DFT results

4H-elemental silver (space group P6_3/mmc, #194), (0001) surface, 11.8 Å film by DFT-LDA -> work function Φ 4.97 eV [lab value: Ag (Fm-3m): work function = 4.52 eV]
lanthanum aluminum germanide (space group I4_1md, #109), (110) surface, 6.2 Å film by GGA-PBEsol -> work function Φ 3.27 eV
ordered Hf0.5Ti0.5Si, (100) thin film, about 7 Å thick (on the ordered crystal's own axes), with Ta for the outermost Ti by revPBE -> work function Φ 3.57 eV
NbSi2, (0001) film, about 9 Å thick, with Ti for the outermost Nb by GGA-PBE -> work function Φ 3.95 eV
Mn2AlAs (space group P21), (100) surface, 4.7 Å film by GGA-PBE -> work function Φ 4.31 eV
AuIn4 (space group C2/m), (100) surface, 12.1 Å film by rSCAN -> work function Φ 4.21 eV
PtNiAl2 (space group P4/mmm, #123), (110) surface, 8.4 Å film by GGA-PBEsol -> work function Φ 4.84 eV
TiCoNi2Si2 (space group Pmc2_1, #26), (010) surface, 13.7 Å film by DFT-LDA -> work function Φ 4.31 eV